DFT results

compound	space group	theory	heat of formation [eV/atom]
GeSr₂Zn₃	R-3m, #166	optB88-vdW	-0.36
AuGaHf	F-43m, #216	DFT-HSE06	-0.56